Calculated properties

Crystal & System & Theory & Length of the newly formed Si–F bond in the product [Å] & Length of the newly formed Si–H bond in the product [Å] \\
\hline
(110) surface of silicon with every outermost atom terminated by a single hydrogen atom & etch step (*Si)(*SiH)SiF2 + HF(g) + H2O(g) → (*Si)SiF3 + *SiH2 + H2O(g) (HF breaking the Si-Si chain bond, with H2O as the proton's relay; once the site has reacted with 1 HF), A_cell = 1.25 nm² & r²SCAN+rVV10 & 1.62 & 1.50 \\